| Formula | Case | Functional | Largest F–S–F bond angle [deg] |
|---|---|---|---|
| gaseous SF4Br⁻ | singlet, anion of: bromotetrafluorosulfur | ωB97X-D3(BJ) | 171 |
| gaseous SF3Br⁺ | doublet, cation of: bromotrifluorosulfur | ωB97X-D3(BJ) | 100 |